{"formula": "W2MoCrN4", "sg": "P-3m1", "case": "-1% uniaxial strain along [0001]", "xc": "r2SCAN+rVV10", "remark": "doubtful: the average over energy may be far from the value at the Fermi level itself, and can even change the other way", "DOS within ~0.2 eV of EF [states/eV per atom]": 0.432}
{"formula": "I8NbTa", "sg": "#89", "xc": "LDA", "remark": "doubtful: it includes the strain energy of another functional's geometry", "ΔHf [eV/atom]": -0.76}